Q: What does PBE0-D3(BJ)//ωB97X-D3(BJ) give for the gas-phase dissociation SiHEt → SiH + C2H5 (remark: not checked against measurements)?
A: The dissociation energy at 0 K is 2.88 eV.